DFT results

Mo((CH3)3CNH2)N adsorbed on Mo/N-terminated β-Mo2N(001); optB88-vdW//rev-vdW-DF2 (remark: the same calculation in rev-vdW-DF2 missed its lab check); formation energy (against Mo(s), CH4(g), NH3(g) and H2(g)): 1.88 eV
CH3CCHCCH3 adsorbed on Al/Sc-terminated Al3Sc(111); optB88-vdW//rev-vdW-DF2 (remark: the same calculation in rev-vdW-DF2 missed its lab check); formation energy (against CH4(g) and H2(g)): 3.86 eV
loss of one Cl atom from adsorbed Si₂Cl₆ to the Co/Si-terminated CoSi(100) surface, leaving SiCl₂SiCl₃* and Cl*; rev-vdW-DF2 (remark: this method missed its lab check); activation barrier from the adsorbed reactant: 0.16 eV; energy of the transition state relative to the gas-phase reactant: -1.58 eV
thermal ALD of TiAl on Al-terminated γ-TiAl(110) from Ti(CH3CH(CH3)O)4, then AlH3(N(CH3)3), doses: 10 Pa for 2 s then 100 Pa for 10 s, with 5 s purges; a mean-field microkinetic model on rev-vdW-DF2 (worse than guessing on published processes) (remark: this model missed its lab check; the model has no sink for the precursor's carbon, so any that stays limits growth; saturation is unsure, as dense layers rebuild the surface; the cycles deposit an excess of the co-reactant's metal, with solid Al2O3 favoured; the co-reactant alone keeps depositing its own metal); net Al growth per cycle (200 °C): 1.3 atoms/nm²; net Ti growth per cycle (200 °C): 0.00 atoms/nm²; net Al growth per cycle (300 °C): 200 atoms/nm²; net Ti growth per cycle (300 °C): 0.00 atoms/nm²; net Al growth per cycle (400 °C): 7400 atoms/nm²; net Ti growth per cycle (400 °C): 0.00 atoms/nm²
initially bare monoclinic ZrO2(-111), after replacing 3.0 O per nm² by 2 Cl each, 1.33 nm² cell; HSE06//r2SCAN+rVV10; highest occupied level of the slab (relative to vacuum): -8.25 eV; lowest unoccupied level of the slab (relative to vacuum): -3.79 eV
hydroxylated monoclinic HfO2(-111), with 2.3 terminal OH and 2.3 bridging OH per nm², F atom (bonded to Si; one of 2 alike) of intact adsorbed SiF4, coverage 0.76 per nm²; HSE06 ΔSCF on r2SCAN+rVV10 geometries (remark: not checked against measurements); core-level F 1s binding-energy shift (relative to F bonded to Si in gaseous SiF4): -4.08 eV
hexagonal Al₀.₇₅Sc₀.₂₅N (layered, basal planes fixed flat) with 6.25% Be cation-site occupancy and a compensating N-site vacancy fraction of 2.08%, unstressed, disorder represented by a single Al₃₃Sc₁₂Be₃N₄₇ quasirandom cell; DFT (LDA) (remark: not checked against measurements); energy relative to the wurtzite phase: 73.5 meV per formula unit
SiOCH, modeled as methylated amorphous SiO₂ with 2.8 Si-CH₃ and 1.4 OH per nm², reaction Ru(acac)2(CO)2 → Ru(acac)2(CO)* + CO (Ru(acac)2(CO)2 = bis(acetylacetonato)dicarbonylruthenium) at a full inhibitor layer of (dimethylamino)trimethylsilane (bound by SiMe3(NMe2) + H* → SiC3H9* + C2H7N; 0.7 per nm²), 1.45 nm² surface unit cell, gas-phase pressure of 10 Pa; transition-state theory on optB88-vdW//r2SCAN+rVV10 (remark: not checked against measurements; one patch of a glass that a learned potential made; the slab may have a lower form; with estimated vibrations); log10 of the net rate per site in s⁻¹, ignoring competing reactions (150 °C): -13.9; log10 of the net rate per site in s⁻¹, ignoring competing reactions (250 °C): -11.7; log10 of the net rate per site in s⁻¹, ignoring competing reactions (350 °C): -10.3
clean anatase TiO₂(101) surface, ordered monolayer of the thiol C18H38S (R-SH → RS* + H*, R = octadecyl, H* on a surface anion), 3.45 molecules/nm², 2 per cell; BEEF-vdW on rev-vdW-DF2 geometries (remark: not checked against measurements; protons moved, so the layer isn't quite the equation's product); reaction energy per molecule (from the uncoated surface and the gas, negative if favourable): -1.71 eV
layer of CH₃ adsorbed on the silicon-terminated (210) face of HfSi (indexed with b < c < a), supercell area of 1.07 nm²; optB88-vdW//rev-vdW-DF2 (remark: not checked against measurements; at best metastable in rev-vdW-DF2; a forced packing, past saturation); mean adsorption energy per adsorbate (negative if bound) (13.1 per nm²): -1.12 eV
aqueous [Co(C6H5N3)(H2O)5]³⁺, octahedral, singlet, ligand bound by 1 ring N, protonated at ring N; ligand, in any protonation state: benzotriazole; ωB97M-V/SMD//B3LYP-D4 with no outer waters; intrinsic atomic orbital charge on Co: 1.49 e; intrinsic atomic orbital charge on the benzotriazole ligand: 0.35 e; mean intrinsic atomic orbital charge per water ligand: 0.23 e; intrinsic atomic orbital charge on the most positive H: 0.460 e
aqueous [Co(H2PO2)(H2O)5]⁺, octahedral, quartet, ligand bound by 1 O; ligand, in any protonation state: hypophosphite; ωB97M-V/SMD//B3LYP-D4 with no outer waters; intrinsic atomic orbital charge on Co: 1.43 e; intrinsic atomic orbital charge on the H2PO2 ligand: -0.78 e; mean intrinsic atomic orbital charge per water ligand: 0.07 e; intrinsic atomic orbital charge on the most positive H: 0.434 e; spin population on Co: 2.80